r2SCAN ΔSCF on r2SCAN+rVV10 geometries predicts that a surface Ru atom (bonded to 2 H, 6 Al and 4 Ru; 0.1 Å above the adsorbate-free surface's top heavy atom; one of 3 alike) beside reacted trisilylamine (split into H4NSi3 (on Al and Ru) and 5 × H (on Ru)) on bare, unpassivated (110) RuAl (adsorption density 1.00 nm⁻²) (remark: its lab check passed, but had no case like this; its calibration, in a metal, may not carry over; other products may be lower) has a core-level Ru 3d5/2 binding energy (from the Fermi level, calibrated to one measured line) of 278.71 eV.

RPBE ΔSCF on r2SCAN+rVV10 geometries gives a surface Ru atom (bonded to 9 Ru, and to Cl of the adsorbate; level with the adsorbate-free surface's top heavy atom; one of 3 alike) beside intact adsorbed SiHCl3 on adsorbate-free Ru(0001) (adsorption density 0.99 nm⁻²) (remark: its lab check passed, but had no case like this; at best metastable, as a reacted form is lower) a core-level Ru 3d5/2 binding energy (from the Fermi level, calibrated to one measured line) of 279.67 eV and a core-level Ru 3d5/2 binding-energy shift (relative to the substrate's own line) of -0.32 eV.